First-principles data

ordered TaW$_{0.5}$Mo$_{1.5}$ (space group Amm2)
functional: EAM (force field)
volume: 16.4 Å³ per atom

MoTe$_{2}$, 2D slab, +1.5% in-plane uniaxial strain perpendicular to the shortest lattice vector, other dimensions fixed
functional: DFT (PBE)
mean distance to the nearest neighbour: 2.743 Å
height between the outermost atoms: 4.104 Å
shortest distance from Mo to its first shell of neighbours: 2.700 Å
longest distance from Mo to its first shell of neighbours: 2.924 Å

SiGe (space group Cm)
functional: SCAN
theoretical band gap: 0.68 eV
lab value: Si0.5Ge0.5 (alloy, amorphous): optical gap 1.45 eV (film, hydrogenated a-Si,Ge:H, about 50 at.% Ge, glow discharge, Tauc plot)

Ge$_{2}$NOP (space group Cc)
functional: DFT (PBEsol)
lattice constant a: 9.493 Å
lattice constant b: 6.199 Å
lattice constant c: 5.606 Å
density: 4.182 g/cm³
mean distance to the nearest neighbour: 1.901 Å
β of the conventional cell: 96.83 °

Cs$_{2}$I$_{6}$MnNi (space group P$\bar{3}$m1)
functional: DFT (PBE)
net magnetic moment: 0.30 μB per atom

L12 PdPt$_{3}$
functional: DFT (PBEsol)
elastic constant C44: 91.57 GPa
Poisson's ratio (Hill average): 0.378
longitudinal speed of sound in a polycrystal: 4.343 km/s
transverse speed of sound in a polycrystal: 1.922 km/s
elastic Debye temperature: 262.6 K

BiAs (space group F-43m)
functional: WC
density of states within about 0.2 eV of the Fermi level: 0.467 states/eV per atom

LiBeAs (space group P4/nmm)
functional: GW (G0W0 from PBE)
theoretical band gap: 1.62 eV